Within HSE06+D3(BJ), trigonal zirconium tin platinum selenide ZrSnPt$_{3}$Se$_{10}$ (P3m1) is found to have a mean density of states in a window of roughly ±0.4 eV centred on E$_{F}$ of 0.091 states/eV per atom. Bi substituting for Mo (site 2 of 5) in Ta2WMo5N8 (P3m1) (20% Bi) was studied in r2SCAN-L, where its mean density of states in a window of roughly ±0.4 eV centred on E$_{F}$ equals 0.427 states/eV per atom. trigonal thallium manganese vanadium bromide TlMnVBr$_{6}$ (P312) was studied in DFT (r2SCAN) (remark: doubtful: the run may have ended in a false, metastable or unconverged electronic or spin state), where its mean density of states in a window of roughly ±0.4 eV centred on E$_{F}$ equals 0.432 states/eV per atom. Neutral interstitial Ca ($\mathrm{Ca_{i}}$) in tetragonal Ca$_{6}$MgGa intermetallic (I4/mmm) (32-atom supercell) was studied in hybrid DFT (HSE06) (remark: doubtful: a label or description may not fit the structure that was computed), where its mean density of states in a window of roughly ±0.4 eV centred on E$_{F}$ equals 0.696 states/eV per atom. Within optPBE-vdW, S substituting for Br in WOBr2I2 (C2/m) (25% S) (remark: doubtful) is found to have a mean density of states in a window of roughly ±0.4 eV centred on E$_{F}$ of 0.648 states/eV per atom. Within AM05, hexagonal MgCu$_{6}$Al intermetallic (P$\bar{6}$m2) is found to have a mean density of states in a window of roughly ±0.4 eV centred on E$_{F}$ of 0.296 states/eV per atom. Neutral interstitial Ca ($\mathrm{Ca_{i}}$) in monoclinic BaCa$_{3}$Al$_{8}$ intermetallic (Cm) (36-atom supercell) was studied in hybrid DFT (HSE06), where its mean density of states in a window of roughly ±0.4 eV centred on E$_{F}$ equals 0.412 states/eV per atom. Within hybrid DFT (HSE06), Cu substituting for Ru in YRu2Ga2B (P4/mmm) (1 in 8) is found to have a mean density of states in a window of roughly ±0.4 eV centred on E$_{F}$ of 0.294 states/eV per atom. Within DFT (r2SCAN), an Os substitutional on Fe (OsFe) in tetragonal iron disilicide (P4/mmm) (site fraction 1/8) is found to have a mean density of states in a window of roughly ±0.4 eV centred on E$_{F}$ of 0.385 states/eV per atom. AlB2-type yttrium diboride was studied in vdW-DF-C09, where its mean density of states in a window of roughly ±0.4 eV centred on E$_{F}$ equals 0.334 states/eV per atom. Ta2W3C5 (P-6m2) was studied in HISS, where its mean density of states in a window of roughly ±0.4 eV centred on E$_{F}$ equals 0.312 states/eV per atom. orthorhombic SrAg$_{2}$Al$_{5}$ intermetallic (Immm) was studied in hybrid DFT (HSE06), where its mean density of states in a window of roughly ±0.4 eV centred on E$_{F}$ equals 0.254 states/eV per atom.